DFT results

[r²SCAN] Mg solute at the Cu Σ5(310)[001] STGB (fcc), substituting for Cu, 1.24 solute atoms per nm²: shortest Mg-Cu distance = 2.68 Å, Bader charge of the Mg solute = 1.60 e, expansion normal to the boundary, relative to the clean one = 0.05 Å